| Crystal | Symmetry | Method | Volume [Å³/atom] |
|---|---|---|---|
| hafnium technetium antimonide (HfTcSb) | Pnma, No. 62 | r2SCAN | 19.3 |
| SrPdAsP | Amm2, No. 38 | r2SCAN | 23.0 |
| Sn2SiSe4 | Pc, No. 7 | r2SCAN | 31.7 |
| lanthanum copper phosphide (LaCu6P2) | P4/mmm, No. 123 | r2SCAN | 14.6 |